ωB97M-V//r2SCAN+rVV10 gives the reaction O-H* + butanal → O-(butanal·H)* on amorphous HfO2 with 6.7 OH per nm² (1.19 nm² cell) (remark: r2SCAN+rVV10 missed its lab check on barriers; one patch of a glass that a learned potential made; other bonds change too) an E_a from the adsorbed state of 0.90 eV and a ΔE_TS (vs. separated reactants) of -0.38 eV.
r2SCAN+rVV10 predicts that the reaction AsH3(g) + Cl* → AsH2* + HCl(g) (exchange with a surface group; the two bonds swap partners) at a surface Ge atom next to Si on Si(001)-(2×1):Cl (2.36 nm² supercell) (remark: not checked against measurements) has an E_a (from the adsorbed state) of 0.82 eV, a transition state energy E_TS referenced to the non-interacting reactants of 0.67 eV and a reverse barrier height measured from the adsorbed product state of 0.53 eV.
HSE06-D3(BJ)//r2SCAN+rVV10 predicts that the reaction Be (adatom) + Al (top layer) → Be (top layer) + Al (adatom) (an adatom's exchange into the top layer) on clean AlN (112̄0) (1.07 nm² surface cell) (remark: not checked against measurements) has an energy barrier of 1.16 eV and a reverse activation barrier E_a(rev) of 1.66 eV.
HSE06-D3(BJ)//r2SCAN+rVV10 predicts that the reaction C2H2(g) → C2H2* (addition to dangling bonds; one C atom bonds to each site) at two neighbouring atoms of a step's edge (bare Si and bare Si) on stepped silicon (001)-(2×1) surface, nonrebonded SB edge structure, all other surface sites capped by H (4.73 nm² surface cell) (remark: r2SCAN+rVV10 missed its lab check on barriers; a spin crossing wasn't calculated) has an activation barrier from the adsorbed state of 0.04 eV, a relative energy of the transition state (zero = separated reactants) of -0.95 eV, a reverse activation barrier E_a(rev) of 2.49 eV and an overall energy barrier (largest rise from any state to a later one) of 0.04 eV.
ωB97M-V//r2SCAN+rVV10 gives the reaction butanal → butanal* (bound by its C and its O) on amorphous Al2O3 with 7.2 OH per nm² (1.11 nm² cell) (remark: r2SCAN+rVV10 missed its lab check on barriers; includes a surface proton's move; one patch of a glass that a learned potential made; the slab has a lower form) an E_a from the adsorbed state of 0.64 eV.
RPBE//r2SCAN+rVV10 gives the reaction B (second layer) + Ge (top layer) → B (top layer) + Ge (second layer) (direct exchange between the top two layers; the two bonded atoms swap places directly, with no adatom or vacancy to help) on clean Ge(001)-2×1 (2.56 nm² cell) (remark: not checked against measurements; a bare dimer is flat rather than buckled in some state) an energy barrier of 1.86 eV and a reverse activation barrier E_a(rev) of 1.53 eV.
ωB97M-V//r2SCAN+rVV10 predicts that the reaction Ru(PhEt)(Et-chd) → Ru(PhEt)* + Et-chd (Ru(PhEt)(Et-chd) = (1-ethyl-1,4-cyclohexadiene)(ethylbenzene)ruthenium) at a full inhibitor layer of (dimethylamino)trimethylsilane (bound by SiMe3(NMe2) + H* → SiC3H9* + C2H7N; 2.8 per nm²) on amorphous SiO₂ with 4.1 OH/nm² (1.45 nm² supercell) (remark: not checked against measurements; a higher saddle may lie on the way; crowded by its periodic images; from a constrained structure, not a true saddle; one patch of a glass that a learned potential made; the constraint may raise the top; the slab has a lower form; the top is only rough) has an E_a from the adsorbed state of 3.79 eV.
r2SCAN+rVV10 gives the etch step CCl4(g) → CCl3 (on 3 Cu) + Cl (on 3 Cu), where the CCl3 is held only through its Cl, with no bond from its C to the surface (CCl4 breaking its C-Cl bond) on adsorbate-free Cu(111) (0.88 nm² surface cell) (remark: not checked against measurements) an intrinsic activation energy (relative to the adsorbed reactant) of 0.06 eV, an apparent activation barrier relative to the separated reactants of -0.50 eV and an overall barrier (largest rise from any state to a later one) of 0.06 eV.
optB88-vdW//r2SCAN+rVV10 gives the reaction N-H* + Hf(NMe2)4 → N-Hf(NMe2)3* + HNMe2 (Hf(NMe2)4 = tetrakis(dimethylamido)hafnium) on β-Si3N4(0001) with 6.0 OH and 6.0 NH per nm² (1.50 nm² cell) (remark: r2SCAN+rVV10 missed its lab check on barriers; from a constrained structure, not a true saddle; the slab has a lower form) an E_a from the adsorbed state of 0.68 eV and a ΔE_TS (vs. separated reactants) of -0.50 eV.
r2SCAN+rVV10 gives the reaction SiMe2Cl2 → SiC2H6* + Cl* + Cl* (SiMe2Cl2 = dichlorodimethylsilane) on bare ruthenium(0001) (1.01 nm² supercell) (remark: this method missed its lab check on barriers) an E_a from the adsorbed state of 0.49 eV and a ΔE_TS (vs. separated reactants) of -0.42 eV.
r2SCAN+rVV10 predicts that the reaction Mo(MeCp)(CO)2(NO) → Mo(MeCp)(CO)(NO)* + CO* (Mo(MeCp)(CO)2(NO) = dicarbonyl(methylcyclopentadienyl)(nitrosyl)molybdenum) on clean TiN(100) (1.16 nm² supercell) (remark: this method missed its lab check on barriers) has an E_a from the adsorbed state of 1.31 eV and a ΔE_TS (vs. separated reactants) of -1.64 eV.
ωB97M-V//r2SCAN+rVV10 gives the reaction O-H* + SiCl4 → O-SiCl3* + HCl (first ligand exchange) on hydroxylated anatase TiO₂(001), OH_t density = 4.7 nm⁻² (t = terminal) (1.28 nm² surface cell) (remark: r2SCAN+rVV10 missed its lab check on barriers; a lower path may exist; a more strongly bound state lies off this path; the saddle covers only part of the step) an activation barrier from the adsorbed state of 0.68 eV and an effective energy barrier including the desorption step (largest climb from any state to any later state) of 0.68 eV.
r2SCAN+rVV10 gives the reaction BuSH → SBu* + H* (by S-H scission; BuSH = butanethiol) on hydroxylated m-ZrO₂(1̄11) with 4.5 bridging OH/nm² (1.33 nm² supercell) (remark: this method missed its lab check on barriers; includes a rearrangement of the surface) an E_a from the adsorbed state of 0.18 eV.
HSE06-D3(BJ)//r2SCAN+rVV10 gives the reaction SiH3(g) + H* → SiH4(g) (abstraction by a radical) at a surface Si atom on H-saturated 4H-SiC(112̄0) (1.07 nm² surface cell) (remark: r2SCAN+rVV10 missed its lab check on barriers; a barrierless path may exist) an activation barrier from the adsorbed state of 0.20 eV, a relative energy of the transition state (zero = separated reactants) of -0.10 eV, a reverse reaction barrier relative to the adsorbed product state of 0.20 eV and an effective energy barrier including the desorption step (largest climb from any state to any later state) of 0.26 eV.
rev-vdW-DF2//r2SCAN+rVV10 predicts that the reaction MoCp2H2 → MoH(C5H5)2* + H* (MoCp2H2 = bis(cyclopentadienyl)dihydridomolybdenum) on bare C54-TiSi2(001) (1.57 nm² cell) (remark: r2SCAN+rVV10 missed its lab check on barriers; a higher saddle may lie on the way; the adsorbed molecule has a nearly broken bond; the slab has a lower form) has an E_a from the adsorbed state of 0.31 eV.
optB88-vdW//r2SCAN+rVV10 gives the reaction Ge2H6 → GeH3* + GeH3* on Ge(100)-(2×1):H with one H per dimer atom (1.28 nm² supercell) (remark: r2SCAN+rVV10 missed its lab check on barriers) an E_a from the adsorbed state of 2.21 eV and a ΔE_TS (vs. separated reactants) of 1.75 eV.
rev-vdW-DF2//r2SCAN+rVV10 gives the etch step *MoF + *F → MoF2(g) (the Mo is an adatom, and takes F from the terrace) on Mo(110) at a terrace loading of 3.6 F/nm² (1.12 nm² surface cell) (remark: not checked against measurements; a higher saddle may lie on the way) a reaction barrier of 0.72 eV and an activation energy of the reverse reaction, measured from the adsorbed products of 0.54 eV.